First-principles data

Compound; Symmetry; System; Functional; Remark; Result
galena (PbS); Fm-3m; N on S's site; DD-RSH-CAM; -; "distance from the N atom to its nearest neighbour, Pb (charge -1) 2.28 Å; displacement of the N atom from the lattice site (charge -1) 0.54 Å"
pristine MgO(100); -; ordered monolayer of the carboxylic acid C7H6O2 (R-COOH → RCOO* + H*, R = phenyl, H* on a surface anion); optB88-vdW on rev-vdW-DF2 geometries; this kind of calculation missed its lab check; packing density with the lowest energy per molecule (out of 3.25, 3.79 and 4.55) 3.79 molecules/nm²